- CrRuIrGa (space group R3m, No. 160), +1% axial strain in the [11̄00] direction: DFT-r2SCAN mean transverse strain -0.248 %
- MgCdSSe (space group R3m, No. 160), -1.5% axial strain in the [0001] direction: DFT-HSE06 mean transverse strain 0.436 %
- LiLa₂FeO₆ (space group R3̄, No. 148), -0.75% axial strain in the [0001] direction: DFT-HSE06 (remark: not the ground state) mean transverse strain 0.222 %
- GdHgGa (space group P6₃/mmc, No. 194), -1% axial strain in the [11̄00] direction: DFT-PBEsol mean transverse strain 0.352 %
- Hf₄MnRh₃ (space group P4/mmm, No. 123), +2.4% axial strain in the [110] direction: DFT-r2SCAN mean transverse strain -0.753 %
- Ir₂Rh₃Ag (space group P3m1, No. 156), +1.5% axial strain in the [0001] direction: DFT-r2SCAN mean transverse strain -0.400 %
- rhombohedral perovskite BiAlO₃, +1.2% axial strain in the [112̄0] direction: DFT-HSE06 mean transverse strain -0.300 %
- PuGe2 (space group C2/c), +2.25% uniaxial strain along [001]: DFT-PBEsol (remark: doubtful: the cells may differ in a second way, such as a distortion that only some of them made, so their differences needn't come from the stated change) mean transverse strain -0.825 %